Simulation summary

isolated neutral Sb–Pb atom pair, lowest electronic state found, spin-unrestricted / scalar-relativistic LDA (remark: unlike r2SCAN's) / number of spin-up minus spin-down electrons with the atoms 0.5 Å apart: 1 / number of spin-up minus spin-down electrons with the atoms 0.6 Å apart: 1
isolated neutral Zr–I atom pair, lowest electronic state found, spin-unrestricted / scalar-relativistic MP2 (remark: less sure, as one determinant describes the pair poorly; unlike r2SCAN's) / number of spin-up minus spin-down electrons with the atoms 2.2 Å apart: 3
system of two uncharged N atoms in free space, lowest electronic state found, spin-unrestricted / scalar-relativistic MP2 (remark: unlike r2SCAN's) / number of spin-up minus spin-down electrons with the atoms 0.05 Å apart: 0.00 / number of spin-up minus spin-down electrons with the atoms 0.25 Å apart: 0.00
isolated neutral B–Ta atom pair, lowest electronic state found, spin-unrestricted / scalar-relativistic r2SCAN / number of spin-up minus spin-down electrons with the atoms 0.9 Å apart: 2 / number of spin-up minus spin-down electrons with the atoms 1 Å apart: 2 / number of spin-up minus spin-down electrons with the atoms 1.1 Å apart: 2 / number of spin-up minus spin-down electrons with the atoms 1.2 Å apart: 2 / number of spin-up minus spin-down electrons with the atoms 1.3 Å apart: 2 / number of spin-up minus spin-down electrons with the atoms 1.4 Å apart: 2